Computed values

Cu3TiTe2S2 (#35) by r²SCAN → ε_1 at 633 nm 9.2, ε″(633 nm) 0.77
NaNbO3 (#62) by r²SCAN → energy above the convex hull 7 meV per atom, energy of cohesion 5.94 eV per atom, mass per unit volume 4.65 g/cm³ [lab value: NaNbO3 (natroniobite): density = 4.4 g/cm³ (natural mineral)]
La10Ga5Br4 (#140) by r²SCAN+rVV10 → G-modulus 20.9 GPa, Young's modulus 54.7 GPa, Poisson's ratio 0.31, mass per unit volume 6.30 g/cm³, B 47.4 GPa, universal elastic anisotropy (A_U) 0.75
Pr2BC (#12) by r²SCAN+rVV10 → avg. Bader charge (Pr) 1.15 e, avg. Bader charge (B) 0.02 e, avg. Bader charge (C) -2.32 e
triclinic Rb2Cr2O7 by r²SCAN → energy above the convex hull 0.0 meV per atom, energy of cohesion 4.61 eV per atom, mass per unit volume 3.26 g/cm³ [lab value: Rb2Cr2O7 (triclinic, P-1): density = 3.125 g/cm³]
ordered HfGe0.5Si0.5 (#38) by r²SCAN → mean atoms-in-molecules (AIM) basin volume for Hf 14.9 Å^3, mean atoms-in-molecules (AIM) basin volume for Ge 20.4 Å^3, mean atoms-in-molecules (AIM) basin volume for Si 19.6 Å^3
Li4Ni5Co3O16 (#8) by r²SCAN+U → E_f -1.3 eV per atom
ScRuSn (#63) by r²SCAN → CIELAB lightness L* 77, a* value -1, yellowness (b*) 0.00, metric chroma C*_ab 1
La2ScInO (#123) by r²SCAN → ε_1 at 633 nm -0.85, ε″(633 nm) 17
La4AgSe2S (#10) by r²SCAN+rVV10 → N(E_F) 0.76 per eV per atom
Zr4AuC2S (#187) by r²SCAN → optical absorption per unit volume of a small spherical particle in water between 400 and 700 nm 17 μm²/μm³, optical absorption per unit volume of a small spherical particle in water between 700 and 1350 nm 6.1 μm²/μm³
Fe4Al2C (#141) by r²SCAN → (ρλ)_max (worst transport axis) 113 ×10⁻¹⁶ Ω m², current spin polarization 66 %
Cs3Sn2I2Cl5 (#139) by r²SCAN+rVV10 → energy above the convex hull 8 meV per atom, energy of cohesion 3.20 eV per atom, mass per unit volume 3.90 g/cm³, DFT+SOC formation energy -1.634 eV per atom
Ba3Sc2Bi4 (#12) by r²SCAN+rVV10 → G-modulus 14.5 GPa, Young's modulus 36.9 GPa, Poisson's ratio 0.27, mass per unit volume 6.37 g/cm³, B 26.7 GPa, universal elastic anisotropy (A_U) 0.56
TiNi6Al (P4/mmm) by r²SCAN → N(E_F) 0.57 per eV per atom
Bi2(SO4)3 (R-3c) by r²SCAN → bismuth electric field gradient (V_zz) 3.45 ×10²¹ V/m², bismuth electric field gradient (EFG) asymmetry parameter 0.00, abs(C_Q) for Bi 35.2 MHz, highest Bi NQR frequency 5.87 MHz, sulfur electric field gradient (V_zz) 0.42 ×10²¹ V/m², sulfur electric field gradient (EFG) asymmetry parameter 0.56
Bi4CoFe3O12 (#1) by r²SCAN+U → avg. Bader charge (Bi) 1.94 e, avg. Bader charge (Co) 1.65 e, avg. Bader charge (Fe) 1.86 e, avg. Bader charge (O) -1.25 e
Ba3Pd4Zn7 (#12) by r²SCAN → N(E_F) 0.42 per eV per atom
TlGeRuO6 (#149) by r²SCAN → n(Tl 6s) per atom summed over filled states 0.8, thallium 6s band centre (filled states only, valence band top at zero) -5.90 eV, n(Tl 6p) per atom summed over filled states 0.7, thallium 6p band centre (filled states only, valence band top at zero) -4.05 eV, n(Ge 4s) per atom summed over filled states 0.6, germanium 4s band centre (filled states only, valence band top at zero) -7.64 eV
SrMgZn2F8 (Cmmm) by r²SCAN → dE_g/dP 23.2 meV/GPa, calculated dE_g/d ln V -2.17 eV, calculated direct-gap volume deformation potential a_V -3.71 eV, B 93.3 GPa
ordered Cs0.5Na0.5Ge (#14) by r²SCAN shifted to the HSE06 gap → zero-frequency electronic refractive index 2.92, electronic dielectric constant 8.51, n(589 nm) 4.15, long-wavelength refractive-index anisotropy 0.078, birefringence Δn at 589 nm 0.439, direct-transition absorption onset at α = 1 × 10⁴ cm⁻¹ 1.81 eV
CrHCl4 (#15) by HSE06 → size of the largest magnetic moment inside any chromium atomic sphere 2.76 μB
Cs3NbH8 (#8) by r²SCAN with spin–orbit coupling → VB spin splitting 8 meV, conduction-band spin splitting 0.00 meV, conduction-band spin-splitting coefficient α 0.06 eV Å
InPa(BO3)2 (C2/c) by r²SCAN with spin–orbit coupling → VB spin splitting 0.00 meV, k-linear spin-splitting coefficient of the valence band 0.00 eV Å, conduction-band spin splitting 0.00 meV, conduction-band spin-splitting coefficient α 0.00 eV Å